DFT results

formula; symmetry; functional; result
O5 Si1 Sr3; P4/ncc, No. 130; DFT (r2SCAN); "sum of the 0 K compliance matrix elements S11 and S12 12.7 1/TPa; elastic compliance S13 at 0 K -4.41 1/TPa; elastic compliance S33 at 0 K 9.60 1/TPa"
As1 Nb1; I4₁md, No. 109; DFT (r2SCAN); "sum of the 0 K compliance matrix elements S11 and S12 3.13 1/TPa; elastic compliance S13 at 0 K -1.50 1/TPa; elastic compliance S33 at 0 K 5.70 1/TPa"
Hf2 Mg1 O5; Cmcm, No. 63; DFT (r2SCAN); "elastic compliance S11 at 0 K 4.48 1/TPa; elastic compliance S22 at 0 K 4.73 1/TPa; elastic compliance S33 at 0 K 4.51 1/TPa; elastic compliance S12 at 0 K -1.84 1/TPa; elastic compliance S13 at 0 K -0.85 1/TPa; elastic compliance S23 at 0 K -0.97 1/TPa"
hexagonal ZnTe; P6₃mc, No. 186; r2SCAN+rVV10; "sum of the 0 K compliance matrix elements S11 and S12 9.05 1/TPa; elastic compliance S13 at 0 K -2.35 1/TPa; elastic compliance S33 at 0 K 10.8 1/TPa"
Sc2Ni2Sn; P4/mbm; DFT (r2SCAN); "sum of the 0 K compliance matrix elements S11 and S12 7.21 1/TPa; elastic compliance S13 at 0 K -4.68 1/TPa; elastic compliance S33 at 0 K 13.5 1/TPa"
AlB2-type TiB₂; P6/mmm, No. 191; DFT (r2SCAN); "sum of the 0 K compliance matrix elements S11 and S12 1.47 1/TPa; elastic compliance S13 at 0 K -0.31 1/TPa; elastic compliance S33 at 0 K 2.33 1/TPa"
Ba5Bi3; P63/mcm; r2SCAN+rVV10; "sum of the 0 K compliance matrix elements S11 and S12 14.2 1/TPa; elastic compliance S13 at 0 K -5.82 1/TPa; elastic compliance S33 at 0 K 35.3 1/TPa"
P2 Ru2 Sr1; I4/mmm, No. 139; DFT (r2SCAN); "sum of the 0 K compliance matrix elements S11 and S12 3.67 1/TPa; elastic compliance S13 at 0 K -2.14 1/TPa; elastic compliance S33 at 0 K 13.4 1/TPa"
CdI2-type PdTe₂; -; r2SCAN+rVV10; "sum of the 0 K compliance matrix elements S11 and S12 7.79 1/TPa; elastic compliance S13 at 0 K -4.44 1/TPa; elastic compliance S33 at 0 K 18.9 1/TPa"
ordered TiGe₀.₅Si₁.₅; C222₁, No. 20; DFT (r2SCAN); "elastic compliance S11 at 0 K 3.56 1/TPa; elastic compliance S22 at 0 K 3.39 1/TPa; elastic compliance S33 at 0 K 2.80 1/TPa; elastic compliance S12 at 0 K -0.16 1/TPa; elastic compliance S13 at 0 K -0.79 1/TPa; elastic compliance S23 at 0 K -0.22 1/TPa"
Ag2 Al1 B1 S4; I4̄, No. 82; DFT (r2SCAN); "sum of the 0 K compliance matrix elements S11 and S12 12.8 1/TPa; elastic compliance S13 at 0 K -9.20 1/TPa; elastic compliance S33 at 0 K 23.5 1/TPa"
Ga1 N5 Sr6; P6₃/mcm, No. 193; DFT (r2SCAN); "sum of the 0 K compliance matrix elements S11 and S12 6.31 1/TPa; elastic compliance S13 at 0 K -1.34 1/TPa; elastic compliance S33 at 0 K 8.12 1/TPa"